Calculated properties

[DFT (r2SCAN)] tetragonal Ca₂Co₃As₄ (calcium cobalt arsenide) (P4̄m2, #115): magnetization = 0.19 T, spin polarization at the Fermi level = -6 %
[r2SCAN+U] monoclinic Tl₃PuCl₆ (thallium plutonium chloride) (P2₁/c, #14): magnetization = 0.18 T
[r2SCAN+rVV10] monoclinic CrZrTe₄ (chromium zirconium telluride) (P2/m, #10): magnetization = 0.18 T, spin polarization at the Fermi level = 39 %
[r2SCAN+rVV10] rhombohedral RbLi₂PuCl₆ (rubidium lithium plutonium chloride) (R3̄, #148): magnetization = 0.20 T
[DFT (r2SCAN)] tetragonal Ce₃Mn₂N₃P₂ (I4/mmm, #139): magnetization = 0.088 T, spin polarization at the Fermi level = -79 %
[DFT (r2SCAN)] orthorhombic intermetallic Mn₃Pt₄Cu (Pmmm, #47): magnetization = 0.46 T, spin polarization at the Fermi level = 37 %
[DFT (r2SCAN)] tetragonal intermetallic NiPd₂ (I4/mmm, #139): magnetization = 0.46 T, spin polarization at the Fermi level = -73 %
[r2SCAN+rVV10] monoclinic CsPb₂PuBr₈ (cesium lead plutonium bromide) (P2/m, #10): magnetization = 0.13 T
[r2SCAN+rVV10] rhombohedral Cs₃Np₃ZrSe₈ (cesium neptunium zirconium selenide) (R3̄m, #166): magnetization = 0.27 T
[DFT (r2SCAN)] monoclinic intermetallic CoNi₆Zn₃ (P2₁/m, #11): magnetization = 0.42 T, spin polarization at the Fermi level = -49 %
[r2SCAN+rVV10] monoclinic BaCa₂PuCl₈ (barium calcium plutonium chloride) (P2/m, #10): magnetization = 0.19 T
[DFT (r2SCAN)] Ti4MnGa3 (Pmm2): magnetization = 0.16 T, spin polarization at the Fermi level = -16 %
[DFT (r2SCAN)] hexagonal intermetallic BaSr₅ (P6̄2m, #189): magnetization = 0.002 T
[r2SCAN+U] Fr2NaPuCl6 (Fm-3m): magnetization = 0.18 T
[DFT (r2SCAN)] tetragonal intermetallic Sc₄CoAg₃ (P4/mmm, #123): magnetization = 0.052 T, spin polarization at the Fermi level = 0.0 %
[DFT (r2SCAN)] tetragonal lithium ytterbium oxide (I4₁/amd, #141): magnetization = 0.24 T
[DFT (r2SCAN)] trigonal SrNpTaO₆ (strontium neptunium tantalum oxide) (P3̄1c, #163): magnetization = 0.17 T
[r2SCAN+U] orthorhombic RbCeMnO₄ (rubidium cerium manganese oxide) (Imma, #74): magnetization = 0.42 T
[r2SCAN+U] triclinic F₅Mn₆O₇ (P1, #1): magnetization = 1.41 T
[r2SCAN+rVV10] triclinic C₁₂H₂₀CoN₁₀O₆ (P1̄, #2): magnetization = 0.077 T
[DFT (r2SCAN)] monoclinic intermetallic Fe₂CoPt₂ (C2/m, #12): magnetization = 1.52 T, spin polarization at the Fermi level = -49 %
[r2SCAN+U] trigonal NaCoInF₆ (sodium cobalt indium fluoride) (P3̄1c, #163): magnetization = 0.29 T
[DFT (r2SCAN)] monoclinic intermetallic Sc₄CoGa (C2/c, #15): magnetization = 0.14 T, spin polarization at the Fermi level = 2 %
[DFT (r2SCAN)] tetragonal intermetallic FePdPt₆ (P4/mmm, #123): magnetization = 0.53 T, spin polarization at the Fermi level = -8 %